{"compound": "CuMg2AlSe4", "space_group": "Pmn21", "method": "r2SCAN", "static dielectric constant κ": 8}
{"compound": "wolframite-type manganese tungsten oxide", "method": "r²SCAN+U, with HSE06's ε∞", "static dielectric constant κ": 15, "experimental value": "static permittivity 14.3 (298 K, component 22, at 5 to 500 kHz)"}
{"compound": "Sr2LaSbO6", "space_group": "P21/c", "method": "HSE06", "static dielectric constant κ": 19, "experimental value": "Sr2LaSbO6 (cubic): static permittivity 13.6 (at 1 MHz)"}
{"compound": "monoclinic bismuth scandium oxide", "method": "HSE06", "static dielectric constant κ": 30}
{"compound": "Cd2Zn2TeSe3", "space_group": "C2", "method": "HSEsol", "static dielectric constant κ": 10}
{"compound": "CaMo2O4", "space_group": "I-4m2", "method": "r²SCAN, with HSE06's ε∞", "static dielectric constant κ": 15}
{"compound": "fresnoite (Ba2TiSi2O8)", "method": "r2SCAN", "static dielectric constant κ": 14, "experimental value": "static permittivity 15 (fresnoite, tetragonal, single crystal, along a, constant stress)"}
{"compound": "Sm3SbO7", "space_group": "Cmcm", "method": "r2SCAN", "static dielectric constant κ": 34}